Calculated properties

HSE06 hybrid DFT gives trigonal BaMgO$_2$ (P3$_1$21) a heat of formation of -2.69 eV atom⁻¹.